Computed values

Task: estimate the revPBE0 result for Tl6WO12 in R-3, no. 148.
Answer: calculated minimum vertical band gap 2.099 eV and median of the energy distribution of optical transitions 6.761 eV